First-principles data

Formula & Symmetry & Method & In NQCC (absolute value) [MHz] & Highest In NQR frequency [MHz] \\
\hline
In$_{2}$Ni$_{9}$Mg & R$\bar{3}$m, #166 & r²SCAN & 85.1 & 14.2 \\